Compound  Symmetry  Theory  Remark  Result
KNaS  Pnma  r2SCAN meta-GGA  -  density ρ 2.09 g/cc; energy relative to competing phases -27 meV/atom; atomization energy per atom 2.92 eV per atom
PtVO4  P-421m  r2SCAN+U  -  G 108 GPa; Young's modulus 285 GPa
Ba2Hg(BO3)2(11-2)  #15  r2SCAN meta-GGA  -  IP 4.8 eV
Hf6VN7  #148  r2SCAN meta-GGA  -  largest atom-resolved magnetic moment 1.83 μB; magnetic polarization J 0.00 T; absolute DOS spin polarization at EF 0.00 %; energy of the lowest non-ferromagnetic order relative to the ferromagnetic state -78 meV per magnetic atom
chalcopyrite zinc germanium phosphide(211)  -  r2SCAN meta-GGA  -  surface formation energy 1.0 J m⁻²
YSbSe3  #62  r2SCAN meta-GGA  -  ΔHf -1.2 eV per atom
Mg3ZnSi3As6Se  R3  r2SCANh  without LO-TO splitting  top zone-centre optical mode 407 1/cm
SrOs3RhB4(1-10)  #2  r2SCAN meta-GGA  -  surface formation energy 1.8 J m⁻²
YRe2AlC  #63  r2SCAN meta-GGA  -  density ρ 10.32 g/cc; energy relative to competing phases 79 meV/atom; atomization energy per atom 6.44 eV per atom; Fermi-level density of states 0.45 per eV per atom
KTaSb2O6(001)  #25  r2SCAN meta-GGA  may be polar  surface formation energy 0.7 J m⁻²
Mg3BeS4  #215  r2SCAN meta-GGA  -  bulk modulus 67 GPa
Ag3Sn2Si3P6  #217  r2SCANh  -  theoretical band-gap energy 0.7 eV
Tl2V3O7  #159  r2SCAN+U  -  G 13 GPa; Young's modulus 36 GPa
LaAu2Hg3  #191  r2SCAN meta-GGA  -  volume per atom 23 A^3/atom
Sm2B4O9(101)  #2  r2SCAN meta-GGA  -  surface formation energy 0.9 J m⁻²
CrMnSi4  #123  r2SCAN meta-GGA  -  G 167 GPa; Young's modulus 394 GPa